Simulation summary

Cs3K2UO6 in C2/m / HSE06 / largest absolute integrated magnetization in any O atomic sphere: 0.16 Bohr magnetons